| formula | symmetry | case | theory | remark | result |
|---|---|---|---|---|---|
| hexagonal GaN | - | germanium incorporated on the gallium sublattice complexed with magnesium incorporated on the gallium sublattice, charge 0 | r²SCAN | - | Bader charge of N (one atom 3.4 Å from the defect's centre) -1.72 e; Bader charge of Ga (one atom 3.5 Å from the defect's centre) 1.61 e; Bader charge of Ga (mean over 3 atoms 4.2 Å from the defect's centre) 1.61 e; Bader charge of Ga (one atom 4.8 Å from the defect's centre) 1.61 e |
| baddeleyite-type HfO2 | - | niobium incorporated on the hafnium sublattice complexed with silicon incorporated on the hafnium sublattice, net spin 1 μB at charge 0 and 2 μB at charge -1, in a metastable form at charge -1 | DD-r²SCAN | from an extrapolated curve; such barriers missed their lab check, and real ones can be far lower | classical capture barrier from the configuration-coordinate curves (electron capture at charge 0) 0.02 eV |
| 6-layer MoS2 in the AbA/BcB/AbA/BcB/CaC/BcB stacking order | - | sites lettered from the bottom, anions in capitals | r²SCAN+rVV10 | not checked against measurements | calculated band gap 1.1 eV |
| tetragonal SrTiO3 | I4/mcm | vanadium incorporated on the titanium sublattice, charge 0, spin 1/2, about C1 symmetry, nucleus: V with 6 O at 1.75 to 2.02 Å, part of the defect and with the most spin | HSE06 | transition-metal guests' couplings missed their lab check; some of the distortion may be the host's own; the orbital term is left out, and may be large | principal ⁵¹V hyperfine value (smallest in size) -16.9 MHz; principal ⁵¹V hyperfine value (middle in size) -19.3 MHz; principal ⁵¹V hyperfine value (largest in size) -342 MHz; core-polarization part of the isotropic ⁵¹V hyperfine coupling -240 MHz |
| Si2CN4 | Aea2 | titanium incorporated on the carbon sublattice | r²SCAN | the spin is unsure | unpaired electrons (charge +2) 0.0; unpaired electrons (charge +1) 1; unpaired electrons (charge 0) 0.0; unpaired electrons (charge -1) 1; unpaired electrons (charge -2) 0.0; unpaired electrons (charge -3) 1 |
| adlayer of MeCp on Si-terminated HfSi(210) (axes b < c < a) | - | 2.14 nm² cell | rev-vdW-DF2 | not checked against measurements; a forced packing, past saturation | mean formation energy per adsorbate (4.2 per nm², against CH4(g) and H2(g)) 5.95 eV |
| the aqueous cleavage of the Ti-N bond of Ti(OOH)(OH)2-NHTi(OH)3 (a cluster model of titanium nitride in peroxide) by HF | - | 3 further explicit waters, etchant at 1 mol/L, a path on which the metal first binds the new group | ωB97M-V/C-PCM//B3LYP-D4 | this method missed its lab check; the metal has fewer neighbors than in many solids, so may react far more easily than its film; the metal may hold too few waters; ωB97M-V's barriers on metals are below measured ones; forms with a further bridge, which can be much lower, were left out | Gibbs energy barrier at 25 °C (largest rise from the reactants or any minimum reached first) 16.8 kJ/mol; log10 of the Eyring rate per bond in s⁻¹ (25 °C, 1 mol/L of etchant) 9.9 |
| hydrogen-passivated Si(110) surface with one H per outermost Si atom | - | surface Si atom (bonded to H and 3 Si; 2.0 Å below the adsorbate-free surface's top heavy atom) beside intact adsorbed RuO4, coverage 0.80 per nm² | r²SCAN ΔSCF on r²SCAN+rVV10 geometries | its lab check passed, but had no case like this; at best metastable, as a reacted form is lower; a bond of the surface opens | core-level Si 2p3/2 binding energy (from the vacuum level of the adsorbate-free surface, calibrated to one measured line) 104.17 eV; core-level Si 2p3/2 binding-energy shift (relative to the substrate's own line) 0.29 eV; initial-state part of the Si 2p3/2 shift (relative to the substrate's own line) 0.17 eV; final-state (screening) part of the Si 2p3/2 shift (relative to the substrate's own line) 0.12 eV |